Computed values

low-density amorphous structure of InGaZnO4 at 4.75 grams per cubic centimetre, Zn atom (bonded to 4 O; 2.63 Å from the defect) at interstitial H (charge -1; as a hydroxyl; nearest metals Ga at 2.4 Å, Zn at 2.6 Å, In at 2.6 Å, Ga at 3.0 Å and Ga at 3.1 Å) | r2SCAN meta-GGA (remark: not checked against measurements; a learned potential made the glass; metals trap two of the electrons, and in HSE06 such forms are almost never as stable as charge +1; includes a lasting rearrangement of the glass; without the cell's charged background, about 0.2 eV higher per unit of positive charge; with the core hole its sign may differ) | ΔE_B(Zn 1s, initial state) with respect to the pristine-film Zn average: 0.36 eV | initial-state Zn 1s core-level binding energy shift relative to the same atom in the defect-free structure: 0.93 eV